1. YHBrI in P63mc, hexagonal: HSE06+D3 volume 24.8 Å³/atom